crystal  space group  case  theory  remark  result
tetragonal W2PtSi5  P4/mmm  -  PET-OMat-S (machine-learned potential)  -  V/N 14.3 Å^3/atom
tetragonal TlGa2Sb3  I-4m2  -  PET-OMat-S (machine-learned potential)  -  V/N 32.9 Å^3/atom
monoclinic YGaAl6N8  C2/m  -  MACE-MPA-0 (machine-learned potential)  -  incompressibility 220 GPa
orthorhombic CaBi2  Cmcm  -  WC  doubtful  N(E) within ~0.2 eV of EF 0.401 states/eV per atom
monoclinic Ge3Sb2S3Te3  Cm  +1.5% (100) biaxial strain  SevenNet-l3i5 (machine-learned potential)  -  V/N 29.2 Å^3/atom
monoclinic CuInW2O8  P2  -  LDA  -  average electron effective mass 1.74 m0
orthorhombic In2AlP2Sb  Imm2  +1.5% (100) biaxial strain  PBEsol  -  elastic strain energy 4.497 meV/atom; ⟨σ∥⟩ (tension positive) 1.790 GPa
tetragonal ordered TiVGe0.5Si0.5  P4mm  constrained to the Hf2V2GeSi lattice  r2SCAN  -  N(E) within ~0.2 eV of EF 0.591 states/eV per atom
Ba2ZrRuO6  Fm-3m  -  PBEsol  -  elastic tensor component C44 81.48 GPa; largest on-site spin moment 1.052 μ_B; Poisson's ratio νH in the Hill approximation 0.269; polycrystalline P-wave velocity 6.648 km/s; transverse elastic wave velocity in the polycrystal 3.738 km/s; ΘD (elastic) 520.4 K
GaS  -  nanosheet, uniaxially strained in-plane by -0.75%, normal to a shortest lattice vector  PBEsol  -  vertical distance between the top and bottom atoms 4.623 angstrom; d_max from Ga to its first coordination shell 2.434 angstrom; in-plane strain perpendicular to the loading direction 0.215 %
monoclinic In2SnV3O8  Cc  -  PBE+U  -  heat of formation -2.02 eV per atom
Sr2HfTiO6  Pmm2  +4.5% shear strain between [010] and [100]  PBEsol  -  elastic strain energy 7.701 meV/atom; shear stress τ 4.249 GPa